First-principles data

[PBE+D3(BJ)] NbWS2Se2 [P-6m2, No. 187]: ΔHf = -0.8 eV atom⁻¹
[PBE+D3(BJ)] Nb4S3Se5 [P3m1, No. 156]: ΔHf = -1.0 eV atom⁻¹
[PBE+U] IrMnBa3O6 [R-3c, No. 167]: ΔHf = -2.4 eV atom⁻¹
[rev-vdW-DF2] alpha-SnO [P4/nmm], started as Cmce (form 2): ΔHf = -1.5 eV atom⁻¹ [expt.: formation enthalpy -285.8 kJ/mol (298 K)]